DFT results

the gas-phase reaction Pd(hfac)2 + HF → PdF(hfac) + Hhfac (hfac: hexafluoroacetylacetonato) was studied in r2SCAN-D4//PBE0-D3(BJ) (remark: not checked against measurements), where its reaction enthalpy at 298 K equals 181.4 kJ/mol.
the gas-phase reaction Al(CH3CH(CH2)CH3)2Br → AlH(CH3CH(CH2)CH3)Br + CH3C(CH2)CH3 was studied in ωB97M-V//PBE0-D3(BJ) (remark: this method missed its lab check), where its reaction enthalpy at 298 K equals 111.7 kJ/mol.
the gas-phase oxidative addition Rh(acac)(CO) + N2H4 → Rh(acac)(NH2)2(CO) (acac: acetylacetonate) was studied in PBE0-D3(BJ)//ωB97X-D3(BJ) (remark: the same calculation in ωB97M-V missed its lab check on transition metals' reaction enthalpies), where its enthalpy of reaction at 298 K equals -106.5 kJ/mol.
the gas-phase reaction CF3CHO → CF2CO + HF was studied in optB88-vdW//PBE0-D3(BJ) (remark: not checked against measurements), where its reaction enthalpy at 298 K equals 172.4 kJ/mol.
the gas-phase reaction Ni(EtCp)2 → NiH(EtCp) + cyclo[C(CHCH3)CHCHCHCH] was studied in optB88-vdW//PBE0-D3(BJ) (remark: not checked against measurements), where its reaction enthalpy at 298 K equals 243.9 kJ/mol.
the gas-phase reaction Sc(tBu)3 → ScH(tBu)2 + Me2C=CH2 was studied in ωB97M(2)//PBE0-D3(BJ) (remark: not checked against measurements), where its reaction enthalpy at 298 K equals 92.7 kJ/mol.
Within CCSD(T)//PBE0-D3(BJ), the gas-phase reaction Hf(NHMe)(OMe)3 → HfH(OMe)3 + HN=CH2 (remark: not checked against measurements) is found to have a reaction enthalpy at 298 K of 193.2 kJ/mol.
Within RPBE//PBE0-D3(BJ), the gas-phase reaction Al(C2H5)Br2 → AlBr2 + C2H5 (remark: not checked against measurements) is found to have a reaction enthalpy at 298 K of 269.4 kJ/mol.